## initially bare Cu(111), after adsorbing 18.2 N per nm², 0.66 nm² cell
r2SCAN+rVV10 results
remark: a rebuilt layer, which a real surface needn't reach; from a provisional projection
average N-Cu ICOHP for added N bonded to 5 Cu (at least one of them more than 0.6 Å above the N): -2.78 eV
N–Cu bond order ⟨ICOBI⟩ for added N with 5-fold Cu coordination and at least one bonded Cu more than 0.6 Å above it: 0.35